Simulation summary

trigonal Pt5S3Se5Te2 (space group P3m1), -3% biaxial strain in the (0001) plane by rVV10 (remark: without LO-TO splitting) -> highest zone-center phonon frequency 296 cm⁻¹
KAlO2 (space group Pna21), on the lattice of AgAlO2 by HSE06 hybrid DFT (remark: without LO-TO splitting) -> highest zone-center phonon frequency 1099 cm⁻¹
tetragonal Mg2TeH2 (space group I4/mmm) by PET-MAD-S 1.6 (machine-learned potential) (remark: without LO-TO splitting) -> highest zone-center phonon frequency 1049 cm⁻¹
orthorhombic SnPb2SiO8 (space group Cmmm) by r2SCAN meta-GGA (remark: without LO-TO splitting) -> highest zone-center phonon frequency 746 cm⁻¹
tetragonal ScAgS2 (space group P-42_1m) by DFT (PBEsol) (remark: without LO-TO splitting) -> highest zone-center phonon frequency 312 cm⁻¹
Ba2Au3Ga (space group Pmm2) by HSE06 hybrid DFT (remark: without LO-TO splitting) -> highest zone-center phonon frequency 167 cm⁻¹
hexagonal SrRh3Zn2 (space group P6/mmm) by SevenNet-0 (machine-learned potential) (remark: without LO-TO splitting) -> highest zone-center phonon frequency 225 cm⁻¹
tetragonal Ni5AsTe2 (space group I4/mmm) by r2SCAN+rVV10 (remark: without LO-TO splitting) -> highest zone-center phonon frequency 288 cm⁻¹
ZrSe (space group P4/nmm) by HSE06 hybrid DFT (remark: without LO-TO splitting) -> highest zone-center phonon frequency 219 cm⁻¹
BaPd2Sn (space group R-3m) by AM05 (remark: without LO-TO splitting) -> highest zone-center phonon frequency 193 cm⁻¹
tetragonal Sc2RuAl (space group P4/mmm), at 1.5 GPa by r2SCAN meta-GGA (remark: without LO-TO splitting) -> highest zone-center phonon frequency 307 cm⁻¹
orthorhombic Ag2AsS3 (space group Imm2), -4.5% biaxial strain in the (100) plane by DFT (PBEsol) (remark: without LO-TO splitting) -> highest zone-center phonon frequency 378 cm⁻¹